[PBEsol] Ba2As [Fm-3m], (110) surface, 8.2 Å film: density of states N(E) averaged over approximately EF ± 0.2 eV = 0.941 states/eV per atom